DFT results

Q: What does DFT (PBEsol) give for K2Ti2O5 in C2/m?
A: The median energy of optical excitations is 7.411 eV.

Q: What does revPBE0 give for In2Al4As3P3 in P3m1, #156 ((0001) biaxial strain, ε = -1.5%)?
A: The calculated bandgap is 2.05 eV.